DFT results

| formula | space group | method | remark | maximum zone-center phonon frequency (no LO-TO splitting) [cm^-1] |
|---|---|---|---|---|
| hexagonal ordered Hf0.5Zr0.5N | P-6m2 | MACE-MPA-0 (machine-learned potential) | without LO-TO splitting | 605 |
| rhombohedral Mn-Fe-Pt-Ni compound MnFePtNi | R3m | MACE-MPA-0 (machine-learned potential) | not the ground state; without LO-TO splitting | 253 |
| monoclinic Au-Ag compound Au6Ag | C2/m | PET-OMAD-S (machine-learned potential) | without LO-TO splitting | 144 |
| orthorhombic Ni2GaAs (nickel gallium arsenide) | Pmn21 | PET-OMat-S (machine-learned potential) | without LO-TO splitting | 269 |
| monoclinic In3Al2P3As2 | Cm | PET-OMat-S (machine-learned potential) | without LO-TO splitting | 406 |
| orthorhombic HfW2TiO8 (hafnium tungsten titanium oxide) | Cmmm | PBEsol | without LO-TO splitting | 780 |
| monoclinic VSn4S10 (vanadium tin sulfide) | C2/m | PET-OMat-S+D3(BJ) (machine-learned potential) | without LO-TO splitting | 334 |
| NiCuAl3 | P3m1 | EAM (force field) | without LO-TO splitting | 308 |
| rhombohedral Ni-Cu compound Ni2Cu5 | R-3m | EAM (force field) | without LO-TO splitting | 272 |
| triclinic P2S3 | P-1 | PET-MAD-S 1.6+D3(BJ) (machine-learned potential) | without LO-TO splitting | 476 |
| cubic HfCoSi (hafnium cobalt silicide) | F-43m | PET-OMat-S (machine-learned potential) | without LO-TO splitting | 256 |
| HfZr | R-3m | PBE | without LO-TO splitting | 121 |
| trigonal CoCuSbAs | P3m1 | MACE-MPA-0 (machine-learned potential) | without LO-TO splitting | 227 |
| WGeSi | Cmmm | MACE-MPA-0 (machine-learned potential) | without LO-TO splitting | 381 |
| monoclinic Al6P3As2Sb | C2 | SevenNet-0 (machine-learned potential) | without LO-TO splitting | 390 |
| tetragonal PdNiSi2 (palladium nickel silicide) | P4mm | PET-OMat-S (machine-learned potential) | without LO-TO splitting | 374 |
| NaYAgIn | P4mm | PET-OMat-S (machine-learned potential) | without LO-TO splitting | 157 |
| SnSi5 | I-4m2 | PET-MAD-S 1.6 (machine-learned potential) | without LO-TO splitting | 483 |
| rhombohedral ordered InP0.2As0.8 | R3m | PBEsol | without LO-TO splitting | 308 |
| Zr3CN | R-3 | PBEsol | without LO-TO splitting | 574 |
| tetragonal Ti-Re-Fe-Co compound TiReFeCo | P4mm | PET-OMat-S (machine-learned potential) | without LO-TO splitting | 267 |
| rhombohedral MoAsF | R3m | PBE+D3(BJ) | without LO-TO splitting | 435 |
| Co2Pt3Ni | C2/m | EAM (force field) | without LO-TO splitting | 253 |
| monoclinic IrPtSi2 (iridium platinum silicide) | P21/m | MACE-MPA-0 (machine-learned potential) | without LO-TO splitting | 409 |